1. rutile stannic oxide in P42/mnm, tetragonal, N substituting for O, net spin moment: 1 μB for charge +4, 2 μB for charge +3, metastable defect configuration for charge +3: DD-r2SCAN (remark: it has rearranged away from the named sites; the same atoms are lower as another defect; one charge is never the lowest (negative U); such values missed their lab check) vertical excitation energy from the defect level to the CBM, initial charge state +3 2.23 eV, Eem^vert (h⁺ capture, initial q = +3) 1.76 eV
2. monoclinic gallium(III) oxide, H-Ca pair (H_i–Ca_Ga), Ga site surrounded by 6 O atoms averaging 2.00 Å away, m_tot(q = +1) = 1 μB, m_tot(q = 0) = 0 μB: hybrid DFT (HSE06) (remark: the host also self-traps holes; such energies were too low in their lab check) vertical photoionisation energy for hole release from charge state +1 1.80 eV
3. sapphire (aluminum oxide), Ni substituting for Al, N↑ − N↓ equivalent to 2 μB at q = -1 and 1 μB at q = -2: DD-r2SCAN (remark: such values missed their lab check) vertical excitation energy from the defect level to the CBM, initial charge state -2 3.10 eV, Eem^vert (h⁺ capture, initial q = -2) 7.04 eV, vertical photoionisation energy for hole release from charge state -1 10.12 eV
4. monoclinic HfO2 in P21/c, Ca on Hf's site next to interstitial F, net spin 1 μB at charge -2 and 0 μB at charge -3, in a metastable form at charge -3: DFT (r2SCAN) (remark: one charge is never the lowest (negative U); the host also self-traps holes; such energies were too low in their lab check) vertical photoionisation energy for hole release from charge state -2 3.27 eV
5. A-type lanthana, Ge substituting for La, N↑ − N↓ equivalent to 1 μB at q = -2 and 0 μB at q = -3: DFT (r2SCAN) (remark: one charge is never the lowest (negative U); it has rearranged away from the named sites; such energies were too low in their lab check) vertical excitation energy from the defect level to the CBM, initial charge state -3 1.60 eV
6. beta-Si3N4 in P63/m, Ge on Si's site next to Ge on Si's site, net spin 1 μB at charge -1 and 0 μB at charge -2, in a metastable form at charge -2: DD-r2SCAN (remark: one charge is never the lowest (negative U); such values missed their lab check) vertical excitation energy from the defect level to the CBM, initial charge state -2 2.74 eV, Eem^vert (h⁺ capture, initial q = -2) 4.21 eV
7. HZO in Pc, monoclinic, Ti substituting for Hf, N↑ − N↓ equivalent to 2 μB at q = +2 and 1 μB at q = +1: DFT (r2SCAN) (remark: the same atoms are lower as another defect; one charge would lose its carrier to a band; the host also self-traps holes; such energies were too low in their lab check) vertical photoionisation energy for hole release from charge state +2 0.74 eV
8. indium(III) phosphide, interstitial P, N↑ − N↓ equivalent to 1 μB at q = 0 and 0 μB at q = -1: hybrid DFT (HSE06) (remark: such energies were too low in their lab check) vertical excitation energy from the defect level to the CBM, initial charge state -1 0.39 eV, Eem^vert (h⁺ capture, initial q = -1) 0.96 eV
9. 4H-silicon carbide in P63mc, hexagonal, vanadium substituting for Si paired with Cl substituting for C, in the hh configuration (C on h, Si on h), M = 2 μB (q = 0) and 3 μB (q = -1), metastable structure at q = 0: hybrid DFT (HSE06) (remark: the spin is unsure; depends on the cell's size; such energies were too low in their lab check) vertical excitation energy from the defect level to the CBM, initial charge state -1 0.83 eV, Eem^vert (h⁺ capture, initial q = -1) 2.31 eV, vertical photoionisation energy for hole release from charge state 0 3.11 eV
10. bixbyite In2O3 in Ia-3, interstitial F, net spin 2 μB at charge +1 and 1 μB at charge 0: DD-r2SCAN (remark: the same atoms are lower as another defect; the host also self-traps holes; such values missed their lab check) vertical photoionisation energy for hole release from charge state +1 1.87 eV
11. diamond cubic Si in Fd-3m, Sn on Si's site next to interstitial F, net spin 0 μB at charge +1 and 1 μB at charge 0, in a metastable form at charge +1: DD-r2SCAN (remark: it has rearranged away from the named sites; one charge is never the lowest (negative U); the pair isn't bound at some charges; such values missed their lab check) vertical excitation energy from the defect level to the CBM, initial charge state 0 0.32 eV, Eem^vert (h⁺ capture, initial q = 0) 0.82 eV
12. quartz (silicon dioxide) in P3221, trigonal, vacancy-C pair (V_O–C_Si), net spin moment: 0 μB for charge 0, 1 μB for charge -1, metastable defect configuration for charge -1: HISS (remark: such values missed their lab check) vertical excitation energy from the defect level to the CBM, initial charge state -1 3.04 eV, Eem^vert (h⁺ capture, initial q = -1) 5.93 eV
13. gallium(III) nitride, N-As pair (N_i–As_N), N↑ − N↓ equivalent to 1 μB at q = 0 and 0 μB at q = -1: DFT (r2SCAN) (remark: the pair isn't bound at some charges; such energies were too low in their lab check) vertical excitation energy from the defect level to the CBM, initial charge state -1 0.69 eV, Eem^vert (h⁺ capture, initial q = -1) 1.67 eV
14. rutile (titania), Hg substituting for Ti, N↑ − N↓ equivalent to 1 μB at q = +1 and 0 μB at q = 0: DFT (r2SCAN) (remark: one charge is never the lowest (negative U); depends on the cell's size; the host also self-traps holes; such energies were too low in their lab check) vertical photoionisation energy for hole release from charge state +1 1.14 eV
15. baddeleyite (zirconium dioxide), Cl substituting for O, O site surrounded by 3 Zr atoms averaging 2.09 Å away, m_tot(q = 0) = 1 μB, m_tot(q = -1) = 0 μB: DD-r2SCAN (remark: a lower electronic state was found; such values missed their lab check) vertical excitation energy from the defect level to the CBM, initial charge state -1 1.03 eV
16. rutile germania in P42/mnm, tetragonal, As substituting for Ge, N↑ − N↓ equivalent to 1 μB at q = 0 and 0 μB at q = -1: hybrid DFT (HSE06) (remark: one charge is never the lowest (negative U); such energies were too low in their lab check) vertical excitation energy from the defect level to the CBM, initial charge state -1 1.52 eV, Eem^vert (h⁺ capture, initial q = -1) 2.25 eV
17. cubic yttria in Ia-3, cubic, Co substituting for Y, Y site surrounded by 6 O atoms averaging 2.28 Å away, m_tot(q = +3) = 5 μB, m_tot(q = +2) = 6 μB: DD-r2SCAN (remark: the same atoms are lower as another defect; may be a broken-symmetry spin state; the spin is unsure; a lower electronic state was found; the host also self-traps holes; such values missed their lab check) vertical photoionisation energy for hole release from charge state +3 2.43 eV
18. magnesia, interstitial O, N↑ − N↓ equivalent to 1 μB at q = -1 and 0 μB at q = -2: DD-r2SCAN (remark: one charge is never the lowest (negative U); such values missed their lab check) vertical excitation energy from the defect level to the CBM, initial charge state -2 5.36 eV, Eem^vert (h⁺ capture, initial q = -2) 3.26 eV
19. gallium antimonide, vacancy on the Ga sublattice, N↑ − N↓ equivalent to 1 μB at q = -2 and 0 μB at q = -3: DFT (r2SCAN) (remark: depends on the cell's size; such energies were too low in their lab check) vertical excitation energy from the defect level to the CBM, initial charge state -3 0.10 eV, Eem^vert (h⁺ capture, initial q = -3) 0.32 eV, vertical photoionisation energy for hole release from charge state -2 0.40 eV
20. gallium(III) arsenide, vacancy-Si pair (V_Ga–Si_As), N↑ − N↓ equivalent to 0 μB at q = -2 and 1 μB at q = -3: DFT (r2SCAN) (remark: the pair isn't bound at some charges; such energies were too low in their lab check) vertical excitation energy from the defect level to the CBM, initial charge state -3 0.16 eV, Eem^vert (h⁺ capture, initial q = -3) 0.80 eV
21. diamond-cubic Ge in Fd-3m, Al on Ge's site next to N on Ge's site, net spin 0 μB at charge 0 and 1 μB at charge -1: HISS (remark: one charge is never the lowest (negative U); such values missed their lab check) vertical excitation energy from the defect level to the CBM, initial charge state -1 1.02 eV